Computed values

ordered Ga0.5Al0.5Bi in R3m by PBEsol → N(E) within ~0.2 eV of E_F 0.056 states/eV per atom